Computed values

thin TiN layer, melted and quenched, on top of an hcp-Ru(10-10) surface, layer of 43 atoms per nm², mean of 2 samples, cut with its top layer 0.78 Å above the next, 92 Å² surface cell | r²SCAN + Boltzmann transport (remark: this method missed its lab check; a learned potential made the layer; so thin a layer can crystallize, which makes the result depend on the cell; a lower electronic state was found but not used) | 1 - p (0 for a specular surface): 0.711 | ⟨Δρ·d⟩ per surface, average over current directions, thick film: 4.81 μΩ cm nm | resistivity increase due to surface scattering times film thickness, per surface, for thick films carrying current along [1-210]: 6.23 μΩ cm nm | resistivity increase due to surface scattering times film thickness, per surface, for thick films carrying current along [0001]: 3.38 μΩ cm nm
(2×1)-reconstructed Si(100) surface with each dimer atom capped by a single F, etch step F2(g) → F (on a further Si) + F (on the site's neighbour Si), with the surface's As-Si and Si-Si parted (the first reaction of F2 near the Si-Si back bond of (*Si)2(*SiF)SiF; doped with As; As in place of a subsurface Si, two bonds from the site), 1.18 nm² cell | r²SCAN+rVV10 (remark: for very heavy doping, and the dopant's effect is uncertain by about 0.1 eV) | Δμ⊥ per cell (initial surface → adsorbed products, outward positive): -0.10 e Å
amorphous 1:3:2 indium-gallium-zinc oxide, O atom (neighbours Zn at 1.83 Å (which has 3 O), Ga at 1.85 Å (4 O), In at 2.30 Å (5 O); 2.68 Å from the defect) at an O vacancy (charge +1; the missing O was bonded to 2 In and 2 Zn; nearest metals In at 1.9 Å, In at 2.3 Å, Zn at 2.3 Å, Zn at 2.4 Å and Zn at 3.4 Å) | r²SCAN (remark: a learned potential made the glass; this form is never the stable one in HSE06) | s-like net spin within the atom's PAW radius: 0.013 electrons | p-electron spin moment of the atom within its PAW sphere: 0.033 electrons
perovskite SrTiO3 with 1 Ta for Ti and 1 N for O in 8 formula units, lowest arrangement found, stress-free, space group P1, pseudocubic axes a ≤ b ≤ c | GGA-PBEsol (remark: not checked against measurements) | a: 3.889 Å | cell length b: 3.890 Å | c-axis length: 3.953 Å | formula-unit volume: 59.79 Å3 | average bond angle at the anions bridging octahedra: 169.4 deg